DFT results

AgCuCdSnSe2S2 (C2), 1 + 1 superlattice | MACE-MPA-0 (machine-learned potential) | enthalpy of formation -0.37 eV/atom
Cu6InSn intermetallic (#187), 1 + 1 superlattice | SCAN+rVV10 (remark: doubtful: it includes the strain energy of another functional's geometry) | enthalpy of formation -0.01 eV/atom
CdHfPd2 intermetallic (#225) | MS-B86bl (remark: doubtful: it includes the strain energy of another functional's geometry) | enthalpy of formation -0.63 eV/atom
L12 MnNi3 | RPA@PBEsol (remark: doubtful: it includes the strain energy of another functional's geometry) | enthalpy of formation -0.10 eV/atom
WV2Re2Al (Pm), 2 + 2 superlattice | r2SCAN+SOC | enthalpy of formation -0.06 eV/atom
niobium telluride (Nb3Te) (#223) | PET-OMAD-S (machine-learned potential) | enthalpy of formation -0.23 eV/atom
hafnium gallium carbide (Hf2GaC) (#160) | r2SCAN+SOC | enthalpy of formation -0.84 eV/atom
strontium yttrium selenide (SrY2Se4) (#10) | PET-MAD-S 1.6+D3(BJ) (machine-learned potential) | enthalpy of formation -2.27 eV/atom
ordered Ta0.5Nb0.5Te2 (#156), 2 + 2 superlattice | HSE06+D3(BJ) (remark: doubtful: it includes the strain energy of another functional's geometry) | enthalpy of formation -0.46 eV/atom
MoCoNi3 (Cm) | DFT-PBEsol | enthalpy of formation -0.05 eV/atom
CdSbP (R3m) | DFT-r2SCAN | enthalpy of formation 0.17 eV/atom
SrMgPH (P-6m2) | DFT (LDA) (remark: doubtful: it includes the strain energy of another functional's geometry) | enthalpy of formation -0.94 eV/atom